1. amorphous InGaZnO4 of low density (5.53 g/cm³), O atom (bonded to 3 In and 1 Ga; to 2 In and 2 Ga without the defect; 3.97 Å from the defect) at interstitial H (charge +1; as a hydroxyl; nearest metals In at 2.6 Å, In at 2.7 Å, Zn at 2.8 Å, Zn at 3.0 Å and In at 3.1 Å): HSE06 on r2SCAN geometries (remark: such values missed their lab check; a learned potential made the glass) oxygen-17 quadrupolar coupling C_Q 2.84 MHz